First-principles data

Within r2SCAN+rVV10, Hf(NEt2)4 adsorbed on bare Cu(111) (coverage 0.67 per nm², intact) (remark: this method missed its lab check) is found to have an adsorbate binding energy E_b (more negative = stronger binding) of -1.65 eV.
Within optB88-vdW//rev-vdW-DF2, surface-bound SiClF3 on silicon-terminated CoSi2(111) (remark: the same calculation in rev-vdW-DF2 missed its lab check) is found to have an adsorption energy ΔE_ads (exothermic negative) of -0.34 eV and a formation energy w.r.t. HF(g) + SiH4(g) + HCl(g) + H2(g) of -5.16 eV.
Within r2SCAN+rVV10, amorphous Al2O3 with 7.2 F per nm², with adsorbed NO (coverage 0.90 per nm², intact) (remark: not checked against measurements; one small patch, and a learned potential made the glass; the surface is metastable, as it has a lower form) is found to have an adsorbate binding energy E_b (more negative = stronger binding) of -0.55 eV.
Within r2SCAN+rVV10//rev-vdW-DF2, RuO2 on O/Ru(0001) at an O precoverage of 3.9 atoms/nm² (1.02 nm² cell) (remark: the same calculation in rev-vdW-DF2 missed its lab check on clean surfaces; the layer rearranges into a higher form than its reference, and a lower one may exist) is found to have an adsorption energy ΔE_ads (exothermic negative) of -4.65 eV and an adsorption energy penalty vs. the clean surface (positive = weaker binding) of 0.86 eV.